First-principles data

Zr2SnC MAX phase (P63/mmc) | SG4 | volume: 17.6 Å³ per atom
Hf$_{3}$Te$_{2}$ (I4/mmm, #139), -1.2% (001) biaxial strain | r2SCAN+D3(BJ) | volume: 24.2 Å³ per atom